{"compound": "Os", "space_group": "P6_3/mmc, No. 194", "system": "I1 stacking fault on (0001), in-plane biaxial strain of +2% (positive = tensile)", "method": "LDA on r2SCAN geometries", "remark": "not checked against measurements", "planar fault energy [mJ/m²]": 467}
{"compound": "Re", "space_group": "P6_3/mmc, No. 194", "system": "I2 stacking fault on (0001), εzz = −3% (z ∥ plane normal), enthalpy at the corresponding fixed σzz", "method": "DFT-r2SCAN", "remark": "not checked against measurements", "planar fault energy [mJ/m²]": 219}
{"compound": "InP", "space_group": "F-43m, No. 216", "system": "coherent twin boundary on (111), rotational twin, n-type, carrier concentration 10×10^20 cm^-3", "method": "PBEsol on r2SCAN geometries", "remark": "not checked against measurements", "planar fault energy [mJ/m²]": 9.8}
{"compound": "AlSb", "space_group": "F-43m, No. 216", "system": "coherent twin boundary on (111), rotation twin, 3% tensile strain normal to the plane, including the work done against that constant stress", "method": "LDA on r2SCAN geometries", "remark": "not checked against measurements", "planar fault energy [mJ/m²]": 6.7}
{"compound": "Al3Sc", "space_group": "Pm-3m", "system": "antiphase boundary on (001), with a shift of 1/2[110]", "method": "DFT-r2SCAN", "remark": "this method missed its lab check", "planar fault energy [mJ/m²]": 372}
{"compound": "AlFe", "space_group": "Pm-3m, No. 221", "system": "antiphase boundary on (112), 1/2[11-1] translation across the fault plane", "method": "DFT-r2SCAN", "remark": "this method missed its lab check", "planar fault energy [mJ/m²]": 412}
{"compound": "CdSe", "space_group": "P6_3mc, No. 186", "system": "extrinsic stacking fault on (0001)", "method": "DFT-r2SCAN", "remark": "not checked against measurements", "planar fault energy [mJ/m²]": 1.9, "unrelaxed fault energy [mJ/m²]": 2.0}
{"compound": "BeO", "space_group": "P63mc", "system": "I2 stacking fault on (0001), under 2% tensile biaxial strain in the plane", "method": "HSE06 on r2SCAN geometries", "remark": "not checked against measurements", "planar fault energy [mJ/m²]": 115}
{"compound": "InAs", "space_group": "P63mc", "system": "I3 (T2) stacking fault on (0001)", "method": "HSE06 on r2SCAN geometries", "remark": "not checked against measurements", "planar fault energy [mJ/m²]": -27.6}
{"compound": "basal I2 SF, (0001) plane, in a random A3-type Ru0.917Pt0.083 alloy", "system": "segregation not included", "method": "DFT-r2SCAN", "remark": "this method missed its lab check", "excess energy of the fault per unit area [mJ/m²]": 509}
{"compound": "InN", "space_group": "P6_3mc, No. 186", "system": "I1 stacking fault on (0001)", "method": "DFT-r2SCAN", "remark": "not checked against measurements", "planar fault energy [mJ/m²]": 42.0, "unrelaxed fault energy [mJ/m²]": 42.8}
{"compound": "ZnO", "space_group": "P6_3mc, No. 186", "system": "I3 (T2) stacking fault on (0001)", "method": "DFT-r2SCAN", "remark": "not checked against measurements", "planar fault energy [mJ/m²]": 68.1, "unrelaxed fault energy [mJ/m²]": 68.7}